Simulation summary

Crystal  Symmetry  System  Method  Volume per atom [Å^3/atom]
Si$_{2}$CGe  Fmm2, #42  ε_[001] = -2.4%, uniaxial  HSE  16